Computed values

- AgCuF12K4Si (space group No. 109): r2SCAN+U+rVV10 bulk modulus B0 37 GPa
- Ge3La2Mg3 (space group No. 166): r2SCAN cell volume per atom 24.2 A^3/atom
- Al5FeNbV (space group No. 107): r2SCAN bulk modulus B0 137 GPa
- InIrO5Ti (space group No. 9): r2SCAN+U D_calc 7.85 g/cm3, E_compound − E_competing phases 126 meV/atom
- Sb2Sn3 (space group No. 166): r2SCAN+rVV10 formation energy 0.01 eV/atom
- S8Sc4Si (space group No. 216): r2SCAN formation energy -1.74 eV/atom
- In2Sr (space group No. 194): r2SCAN cell volume per atom 29.8 A^3/atom
- InNb3O6 (space group No. 63): r2SCAN cell volume per atom 15.9 A^3/atom
- C2Mn2Nb (space group No. 166), (01-15) face: r2SCAN E_vac − EF 4.03 eV
- Ac2O2Se (space group No. 62): r2SCAN+rVV10 bulk modulus B0 89 GPa
- CoInLaO5 (space group No. 146): r2SCAN+U cell volume per atom 12.0 A^3/atom
- Al3CuO6 (space group No. 7): r2SCAN D_calc 4.57 g/cm3, E_compound − E_competing phases 34 meV/atom, cohesive energy Ec 5.78 eV/atom